t-HfO2 (101) slab in vacuum (P42/nmc, 6 cation layers), indexed on a 3.6 × 3.6 × 5.2 Å cell, bare, doped with 1 N for O and 1 F for O per 45 Å² cell, dopants in the outermost cation layer / one-shot HSE06 on r²SCAN+rVV10 orbitals and geometries (remark: not checked against measurements; the doped film is only metastable) / solution energy (taking up HF and NH3 and giving off H2O) 0.924 eV per N
a free-standing (001) film of 6 cation layers cut from polar orthorhombic (Pca21) Hf0.5Zr0.5O2, polar axis c, Hf and Zr in alternate planes, 1×2 cell, with 2 × (OH⁻ added on the positive face and H⁺ added on the negative face), doped with 2 N for O and 1 O vacancy per 53 Å² cell, dopants in the middle layers / PBEsol on r²SCAN+rVV10 geometries (remark: not checked against measurements; includes the doped film's leaving its phase) / solution energy (taking up NH3 and giving off H2O) 2.329 eV per N
freestanding (100)-oriented ZrO2 thin film 6 cation layers thick, cut from the ferroelectric orthorhombic Pca2_1 phase, polar axis c, 1×2 cell, bare, doped with 2 N for O and 1 O vacancy per 51 Å² cell, dopants in the middle layers / one-shot HSE06 on r²SCAN+rVV10 orbitals and geometries (remark: not checked against measurements; the doped film is only metastable) / solution energy (taking up NH3 and giving off H2O) 3.030 eV per N